Computed values

Crystal	Space group	Functional	Formation energy [eV atom⁻¹]
MnPt₇	I4/mmm	MACE-MPA-0 (machine-learned potential)	-0.20